Simulation summary

With PBE, we obtain for TiWO5 (Pmm2) (+1.6% uniaxial strain along [010]) a calculated lowest direct band-gap energy E_dir of 0.559 eV.
Calculations on FeBiO2S (P4mm) (+4.5% uniaxial strain along [110]) with PBE yield a mean strain normal to the load axis of -1.051 %.